Computed values

When the As_{Te}-As_{Te} associate in zinc-blende CdTe (charge +2, atom: As with 1 As at 2.45 Å and 3 Cd at 2.58 to 2.68 Å, part of the defect) is calculated with HSE06 ΔSCF on r2SCAN geometries (remark: such values missed their lab check), the core-level As 3d binding-energy shift (relative to As on Te's site at charge -1) is 1.62 eV.
When the Zr_{In}-Oᵢ associate in cubic In₂O₃ (energetically preferred configuration in each charge state) is calculated with hybrid DFT (HSE06) (remark: the pair may not be bound; the supercell may bias an open shell's anisotropy; not checked against measurements), the slope of the formation energy with tensile biaxial strain in the (001) plane (charge +2, Fermi level at the valence band top, minimum over orientations) is -133 meV/%, the slope of the formation energy with tensile biaxial strain in the (001) plane (charge +2, Fermi level at the valence band top, maximum over orientations) is -80 meV/%, the slope of the formation energy with tensile strain under uniaxial stress along [110] (charge +2, Fermi level at the valence band top, minimum over orientations) is -71 meV/% and the slope of the formation energy with tensile strain under uniaxial stress along [110] (charge +2, Fermi level at the valence band top, maximum over orientations) is -16 meV/%.
When N(CH₃)₂ loss from adsorbed Al(N(CH₃)₂)(Cp) to give Al(Cp)* + N(CH₃)₂* on Al-terminated NiAl(100) is calculated with rev-vdW-DF2 (remark: this method puts whole depositions too far uphill; an adsorbate's ring lies on the surface, and has nearly left its metal), the reaction energy (each species adsorbed separately) is 0.15 eV.
When AlH(CH₃)₂* + RuCl₄* → AlH(CH₃)₂Cl* + RuCl₃* on RuAl(110) (Al/Ru termination) is calculated with harmonic transition-state theory on optB88-vdW//rev-vdW-DF2 (remark: the same calculation in rev-vdW-DF2 missed its lab check on barriers; close to its periodic image, so may depend on the cell's size; the barrier may be too low, as DFT didn't follow the whole path), the log10 of the forward rate constant in s⁻¹ (200 °C, per site at unit coverages) is 3.6, the log10 of the forward rate constant in s⁻¹ (300 °C, per site at unit coverages) is 5.2, the log10 of the forward rate constant in s⁻¹ (400 °C, per site at unit coverages) is 6.3 and the log10 of the backward rate constant in s⁻¹ (300 °C, per site at unit coverages) is 12.2.
When one impact of a neutral 5 eV H atom on GaN(0001) with three Cl for every four top Ga atoms (normal incidence, impact parameter 1.42 Å to Cl (1.8 Å above the top) and 0.16 Å to Ga (0.1 Å below the top), slab at 0 K, at the instant of peak force on the projectile) is calculated with PBEsol on r2SCAN geometries (remark: not checked against measurements; one trajectory, not a mean), the potential energy (relative to the slab at rest and the projectile far away) is 3.62 eV.
We ran DFT (r2SCAN) on Ti substituting for Al at the coincidence interface of RuAl(110) with Si-terminated 3C-SiC(111) (substituting for Al 3.1 Å from the interface plane, one solute atom per 1.64 nm², matched at 13:20 surface cells, rotated by 16.1°, SiC strained by 0.8% and -1.3%) (remark: not checked against measurements; an idealized interface, with no sites tried inside the SiC; the host has moments that may be an artifact) and found that its segregation energy from a substitutional site in bulk RuAl (negative if bound) is -0.04 eV.
When the reaction Hf(acac)2* + F* + Hacac(g) → Hf(acac)3* + HF(g) at a top Hf atom (originally bonded to 6 F) on (-111) HfF₄ surface (1.78 nm² supercell) is calculated with HSE06-D3(BJ)//r2SCAN+rVV10 (remark: not checked against measurements; a state may be metastable), the reaction energy of the ligand's uptake is 0.58 eV.
We ran r2SCAN+rVV10 on the nonpolar orthorhombic Pbcn polymorph of HfO₂ at cation fractions of 6.25% Y and 6.25% Ta (epitaxially strained to the (001) plane of the polar phase at 0% biaxial strain, in its own lowest-energy orientation, single Hf₂₈Y₂Ta₂O₆₄ SQS) and found that its volume per cation site is 37.04 Å³ and its mean in-plane stress (positive if tensile) is 4.7 GPa.
We ran hybrid DFT (HSE06) on Mnᵢ in zinc-blende Si₀.₅Ge₀.₅ (space group No. 216) (an ordered alloy, charge +2, spin 5/2, about Td symmetry, nucleus: Ge with 4 Si at 2.40 to 2.47 Å and 1 Mn at 2.83 Å, 2.83 Å from the atom with the most spin, mean of 6 alike) (remark: the isotropic part lacks core polarization) and found that its isotropic ⁷³Ge hyperfine coupling a is -2.03 MHz and its axial ⁷³Ge hyperfine coupling b (A∥ = a + 2b) is -0.51 MHz.
When the gas-phase reaction Ru(cymene) + C6H5OH → RuH(OC6H5)(cymene) (second reactant: a molecular model of a phenolic hydroxyl; surface modeled: an oxidised carbon mask, or a resist; cymene: p-cymene) is calculated with PW6B95-D3(BJ)//ωB97X-D3(BJ) (ωB97X-V for some structures) (remark: not checked against measurements; the new group bends back onto the metal, which a surface may not allow), the reaction enthalpy at 298 K is -200.5 kJ/mol.
When an O vacancy with added N near the interface of amorphous Al2O3 on bixbyite In2O3(001) (2.4 Å into the bixbyite In2O3 from interface 1) is calculated with HISS (remark: one site in one model; a metastable level in HSE06; includes a wider rearrangement of the stack; the same calculation in HSE06 missed its lab check), the transition level above valence band of bixbyite In2O3 (+2/+1) is 2.35 eV.
We ran LDA on r2SCAN+rVV10 geometries on a shorted FeCAP made of (001)-oriented Pca21 ZrO₂ and Ag(111) electrodes (sharp-interface monodomain model, 8 cation planes, fcc Ag strained to the film's in-plane cell, cubic fluorite reference for P) (remark: the same calculation in r2SCAN+rVV10 missed its lab check; the electrode is strained by up to 5.3%; includes any change in the interface's bonding) and found that its change in the electron barrier on polarization switching (pointing away from the electrode minus toward it) is 0.07 eV.
When the polar Pca2₁ phase of HfO₂ with 12.5 cat.% Ce (Hf₂₈Ce₄O₆₄ SQS (one configuration), (001) film strained biaxially by -2%, collective polarization reversal, o-t-o path) is calculated with r2SCAN+rVV10 (remark: this method missed its lab check; real films switch at far lower fields), the intrinsic coercive field from the path's steepest slope (forward) is 14.8 MV/cm and the intrinsic coercive field from the path's steepest slope (backward) is 14.0 MV/cm.
We ran HSE06 on r2SCAN geometries on an O atom (neighbours Ga at 1.84 Å (which has 5 O), Ga at 1.94 Å (5 O), Ga at 2.16 Å (4 O); 2.45 Å from the defect) at an O vacancy holding two H (charge 0; as two H on metals; the missing O was bonded to 3 Ga; nearest metals Ga at 1.9 Å, Ga at 2.3 Å, Ga at 2.7 Å, Ga at 3.0 Å and Ga at 3.3 Å) in a-In-Ga-O (cation ratio In:Ga = 1:2) (remark: such values missed their lab check; a learned potential made the glass; includes a lasting rearrangement of the glass) and found that its quadrupole coupling C_Q of ¹⁷O is 4.84 MHz and its field-gradient asymmetry η is 0.44.
We ran r2SCAN with HSE06 band edges on Siᵢ in cubic ordered Ga₀.₂₅Al₀.₇₅P (space group No. 215) (chemically ordered alloy) (remark: a lower state may be missing) and found that its transition level above valence band (+2/0) is 1.26 eV and its transition level below conduction band (+2/0) is 1.04 eV.
When an In atom (with a share of the trapped electrons; neighbours O at 2.16, 2.19 and 2.28 Å; nearest metal In at 2.95 Å; 2.47 Å from the defect) at interstitial H (charge -1; as a hydroxyl; nearest metals Zn at 2.4 Å, In at 2.5 Å, In at 2.5 Å, Ga at 2.7 Å and Ga at 2.7 Å) in amorphous In-Ga-Zn-O (In:Ga:Zn = 2:3:1) is calculated with DFT (r2SCAN) (remark: not checked against measurements; a learned potential made the glass; metals trap two of the electrons, and in HSE06 such forms are almost never as stable as charge +1; without the cell's charged background, about 0.2 eV higher per unit of positive charge; with the core hole its sign may differ), the initial-state In 1s binding-energy shift (relative to its element's mean in the defect-free film) is 0.27 eV and the initial-state In 1s binding-energy shift (relative to the same atom without the defect) is -0.40 eV.